DFT results

baddeleyite (ZrO2), La-on-Zr substitution next to a Si-on-Zr substitution, charge -1 by DFT (r2SCAN) (remark: such values missed their lab check) → initial-state ΔEB(O 1s), defective minus perfect crystal, for a single atom 1.4 Å from the defect centre (lower signed value of 2 site types there) 0.04 eV, initial-state O 1s core-level shift (CLS, binding-energy scale) from pristine bulk for one atom in the shell 1.4 Å from the defect center, higher in value of the shell's 2 site classes 0.13 eV, initial-state chemical shift of the oxygen 1s binding energy for one atom 2.4 Å from the centre of the defect, referenced to the perfect lattice 0.24 eV, initial-state chemical shift of the oxygen 1s binding energy for one atom 2.7 Å from the centre of the defect, referenced to the perfect lattice -0.19 eV, initial-state chemical shift of the oxygen 1s binding energy for one atom 2.8 Å from the centre of the defect, referenced to the perfect lattice -0.54 eV, initial-state chemical shift of the oxygen 1s binding energy for one atom 3.0 Å from the centre of the defect, referenced to the perfect lattice 0.23 eV
cubic Y2O3 (space group Ia-3), Ge-on-Y substitution next to a Zr-on-Y substitution, charge -2, on the Y site with 6 O at 2.25 to 2.33 Å and the Y site with 6 O at 2.28 Å by DFT (r2SCAN) (remark: such values missed their lab check) → initial-state chemical shift of the oxygen 1s binding energy for one atom 1.5 Å from the centre of the defect, referenced to the perfect lattice -0.75 eV, initial-state chemical shift of the oxygen 1s binding energy for one atom 1.9 Å from the centre of the defect, referenced to the perfect lattice -0.57 eV, O 1s binding-energy shift from the defect-free crystal in the initial-state approximation (average of 3 atoms 2.9 Å from the defect center) -0.18 eV, initial-state chemical shift of the oxygen 1s binding energy for one atom 3.4 Å from the centre of the defect, referenced to the perfect lattice -1.02 eV, initial-state ΔEB(O 1s), defective minus perfect crystal, for a single atom 3.8 Å from the defect centre (lower signed value of 2 site types there) -0.35 eV, initial-state O 1s core-level shift (CLS, binding-energy scale) from pristine bulk for one atom in the shell 3.8 Å from the defect center, higher in value of the shell's 2 site classes -0.27 eV
rutile TiO2, Ga-on-Ti substitution next to an interstitial H atom, charge 0 by DFT (r2SCAN) (remark: such values missed their lab check) → initial-state chemical shift of the oxygen 1s binding energy for one atom 1.1 Å from the centre of the defect, referenced to the perfect lattice 0.77 eV, initial-state chemical shift of the oxygen 1s binding energy for one atom 1.7 Å from the centre of the defect, referenced to the perfect lattice -0.07 eV, initial-state chemical shift of the oxygen 1s binding energy for one atom 2.2 Å from the centre of the defect, referenced to the perfect lattice -0.09 eV, initial-state chemical shift of the oxygen 1s binding energy for one atom 2.4 Å from the centre of the defect, referenced to the perfect lattice -0.13 eV, O 1s binding-energy shift from the defect-free crystal in the initial-state approximation (average of 2 atoms 2.7 Å from the defect center) -0.05 eV, initial-state chemical shift of the oxygen 1s binding energy for one atom 2.8 Å from the centre of the defect, referenced to the perfect lattice -0.06 eV
hexagonal La2O3 (space group P-3m1), Y-on-La substitution next to an interstitial H atom, charge +1 by DFT (r2SCAN) (remark: such values missed their lab check) → initial-state chemical shift of the oxygen 1s binding energy for one atom 3.5 Å from the centre of the defect, referenced to the perfect lattice 0.07 eV, initial-state chemical shift of the oxygen 1s binding energy for one atom 3.8 Å from the centre of the defect, referenced to the perfect lattice 0.10 eV, initial-state chemical shift of the oxygen 1s binding energy for one atom 4.6 Å from the centre of the defect, referenced to the perfect lattice 0.19 eV, initial-state chemical shift of the oxygen 1s binding energy for one atom 5.1 Å from the centre of the defect, referenced to the perfect lattice 0.18 eV, initial-state chemical shift of the oxygen 1s binding energy for one atom 5.5 Å from the centre of the defect, referenced to the perfect lattice 0.17 eV
HfZrO4 (space group Pc), Sr-on-Hf substitution next to a Sr-on-Hf substitution, polar orthorhombic phase, Hf and Zr in alternate (001) planes, charge -2 by DFT (r2SCAN) (remark: such values missed their lab check) → initial-state chemical shift of the oxygen 1s binding energy for one atom 1.5 Å from the centre of the defect, referenced to the perfect lattice 2.38 eV, initial-state chemical shift of the oxygen 1s binding energy for one atom 2.0 Å from the centre of the defect, referenced to the perfect lattice -0.61 eV, initial-state chemical shift of the oxygen 1s binding energy for one atom 2.3 Å from the centre of the defect, referenced to the perfect lattice -0.79 eV, initial-state chemical shift of the oxygen 1s binding energy for one atom 2.7 Å from the centre of the defect, referenced to the perfect lattice 2.36 eV, initial-state chemical shift of the oxygen 1s binding energy for one atom 2.8 Å from the centre of the defect, referenced to the perfect lattice -0.69 eV, initial-state chemical shift of the oxygen 1s binding energy for one atom 2.9 Å from the centre of the defect, referenced to the perfect lattice -0.66 eV
α-Al2O3 (space group R-3c), C-on-Al substitution next to a Zr-on-Al substitution, charge +2 by DFT (r2SCAN) (remark: such values missed their lab check) → O 1s binding-energy shift from the defect-free crystal in the initial-state approximation (average of 3 atoms 1.8 Å from the defect center) 0.16 eV, O 1s binding-energy shift from the defect-free crystal in the initial-state approximation (average of 3 atoms 2.1 Å from the defect center) 3.25 eV, O 1s binding-energy shift from the defect-free crystal in the initial-state approximation (average of 3 atoms 3.3 Å from the defect center) 0.56 eV, O 1s binding-energy shift from the defect-free crystal in the initial-state approximation (average of 3 atoms 4.2 Å from the defect center) 0.80 eV, O 1s binding-energy shift from the defect-free crystal in the initial-state approximation (average of 2 atoms 4.3 Å from the defect center) 0.95 eV
monoclinic HfO2 (space group P21/c), Sr on Hf's site next to Zr on Hf's site, charge -2 by DFT (r2SCAN) (remark: such values missed their lab check) → initial-state chemical shift of the oxygen 1s binding energy for one atom 0.8 Å from the centre of the defect, referenced to the perfect lattice -0.97 eV, O 1s EB(defective) − EB(pristine), initial state only, single atom, 3rd highest value of 3 kinds of site at 2.5 Å from the defect centre -0.95 eV, initial-state O 1s core-level binding energy shift relative to the pristine crystal for an atom 2.5 Å from the defect center (2nd highest value among 3 inequivalent site types at that distance) -0.86 eV, O 1s binding energy shift from the defect-free crystal in the initial-state approximation, for one atom 2.5 Å from the defect centre (highest value of 3 site types at this distance) -0.37 eV, initial-state chemical shift of the oxygen 1s binding energy for one atom 2.9 Å from the centre of the defect, referenced to the perfect lattice -0.30 eV, initial-state chemical shift of the oxygen 1s binding energy for one atom 3.0 Å from the centre of the defect, referenced to the perfect lattice -0.38 eV
beta-Ga2O3 (space group C2/m), Li-on-Ga substitution next to a Si-on-Ga substitution, charge -1, on the Ga site with 4 O at 1.84 to 1.87 Å and the Ga site with 6 O at 1.94 to 2.07 Å by DFT (r2SCAN) (remark: such values missed their lab check) → initial-state chemical shift of the oxygen 1s binding energy for one atom 3.1 Å from the centre of the defect, referenced to the perfect lattice -1.40 eV, initial-state chemical shift of the oxygen 1s binding energy for one atom 3.3 Å from the centre of the defect, referenced to the perfect lattice -1.12 eV, initial-state chemical shift of the oxygen 1s binding energy for one atom 3.7 Å from the centre of the defect, referenced to the perfect lattice -1.18 eV